Computed values

Crystal  Symmetry  Functional  Remark  Result
Sc6OsRu3Au2  I4mm  r²SCAN+SOC  -  formation energy per atom -0.75 eV per atom
tetragonal LaCo$_{2}$Ge$_{2}$  I4/mmm  DFT-HSE06  -  atomic volume 16.8 Å^3/atom
triclinic CsMgBeCl$_{5}$  P1  PET-OMat-S (machine-learned potential)  -  transverse wave speed c$_{T}$ in a polycrystalline solid 1.469 km s⁻¹; θ$_{D}$ from elastic constants 153.6 K
rhombohedral Ba$_{3}$TiS$_{4}$O  R3m  DFT-HSE06  -  computed E$_{gap}$ 3.22 eV
InGaSe3  P63/mmc  DFT-PBEsol  -  atomic volume 24.6 Å^3/atom
ilmenite-type ZnTiO3  R-3  DFT-r2SCAN  without LO-TO splitting  highest Γ-point phonon frequency 705 cm-1
CaMgAu2In2  P-3m1  PET-MAD-S 1.6 (machine-learned potential)  -  bulk elastic modulus 61 GPa
tetragonal YCu$_{3}$P  I4mm  mBEEF  -  formation energy per atom -0.57 eV per atom